Calculated properties

* Ti4F15 (P21), (100) surface: r²SCAN+U+rVV10 surface energy per unit area 0.21 J m-2